Calculated properties

With MACE-MPA-0 (machine-learned potential), we obtain for a 2D sheet of NbOBrI (in-plane strain: +1.5%, biaxial) an energy relative to the unstrained cell of 4.657 meV/atom and a mean in-plane stress, positive in tension of 1.317 N/m. With revTPSS, we obtain for YLuO3 in P3m1 (+2.4% biaxial strain in the (0001) plane) an energy relative to the unstrained cell of 12.80 meV/atom and a mean in-plane stress, positive in tension of 6.413 GPa. With PET-OMat-S (machine-learned potential), we obtain for In3Ga in Cmmm (-4.5% biaxial strain in the (100) plane, other dimensions held) an energy relative to the unstrained cell of 32.23 meV/atom and a mean in-plane stress, positive in tension of -5.014 GPa. With SevenNet-0 (machine-learned potential), we obtain for hexagonal Ta3SnS6 in P63/mcm (+1% biaxial strain parallel to (11-20)) an energy relative to the unstrained cell of 1.548 meV/atom and a mean in-plane stress, positive in tension of 1.141 GPa. With rigid-ion Morse (force field), we obtain for tetragonal BaSrTi2O6 in P4/mmm (-3% biaxial strain parallel to (110)) an energy relative to the unstrained cell of 26.19 meV/atom and a mean in-plane stress, positive in tension of -11.75 GPa. Calculations on rhombohedral LaLuCO in R3m (uniaxial strain ∥ [0001]: -1.5%) with SevenNet-0 (machine-learned potential) yield an energy relative to the unstrained cell of 1.420 meV/atom and a uniaxial stress, positive in tension of -1.779 GPa. Calculations on Hg6SSe2Te3 in P3m1 (+1.8% shear strain between [0001] and [1-100]) with DFT-PBEsol yield an energy relative to the unstrained cell of 0.397 meV/atom and a shear stress of 0.220 GPa. With DFT-r2SCAN, we obtain for monoclinic TaNb5Mo6Al4 in C2 (under biaxial strain of +2.4% in the (001) plane, other dimensions fixed) an energy relative to the unstrained cell of 25.72 meV/atom and a mean in-plane stress, positive in tension of 10.32 GPa. With PBE+D3(BJ), we obtain for Zr2SSeTe2 in P3m1 (-2% uniaxial strain along [1-100]) an energy relative to the unstrained cell of 2.245 meV/atom and a uniaxial stress, positive in tension of -1.147 GPa. Calculations on monoclinic PtCu3 in C2/m (-1.5% biaxial strain parallel to (100)) with MEAM (force field) yield an energy relative to the unstrained cell of 5.215 meV/atom and a mean in-plane stress, positive in tension of -4.554 GPa. With MACE-MPA-0+D3(BJ) (machine-learned potential), we obtain for monoclinic ordered Mg0.875Zn0.125O in P2/m (+1.5% biaxial strain parallel to (010)) an energy relative to the unstrained cell of 4.691 meV/atom and a mean in-plane stress, positive in tension of 5.217 GPa. Calculations on cubic BaSrZrSnO6 in F-43m (ε = +3% along [001], all other strain components zero) with rigid-ion Morse (force field) yield an energy relative to the unstrained cell of 11.20 meV/atom and a uniaxial stress, positive in tension of 7.961 GPa.